Computed values

[LAK on r2SCAN geometries] amorphous oxide of In and Zn in the atomic ratio 1:3, O atom (neighbours Zn at 1.88 Å (which has 3 O), Zn at 1.95 Å (4 O), Zn at 1.99 Å (4 O), Zn at 2.00 Å (4 O); 3.8 Å from the defect) at an O vacancy holding one H (charge -1; as H on metal; the missing O was bonded to 3 In and 1 Zn; nearest metals In at 1.7 Å, Zn at 2.0 Å, Zn at 2.2 Å, Zn at 2.7 Å and Zn at 3.0 Å) (remark: such values missed their lab check; a learned potential made the glass; it may ionize in a larger cell; metals trap two of the electrons, and in HSE06 such forms are almost never as stable as charge +1): quadrupole coupling C_Q of ¹⁷O = 3.29 MHz, field-gradient asymmetry η = 0.18
[r2SCAN] amorphous oxide of In and Zn in the atomic ratio 1:1, O atom (bonded to 1 In and 3 Zn; 2.84 Å from the defect) at an O vacancy holding one H (charge +1; as H on metal; the missing O was bonded to 1 In and 3 Zn; nearest metals Zn at 1.9 Å, Zn at 2.0 Å, Zn at 2.1 Å, Zn at 2.7 Å and In at 3.0 Å) (remark: such values missed their lab check; a learned potential made the glass; includes a lasting rearrangement of the glass): quadrupole coupling C_Q of ¹⁷O = 2.98 MHz, field-gradient asymmetry η = 0.05